First-principles data

At the GAM level, the (10-11) surface of Pt2PdSi4 (R-3m) (9.9 Å film) (remark: doubtful: it includes the strain energy of another functional's geometry) shows a γ_surf of 0.74 J m⁻².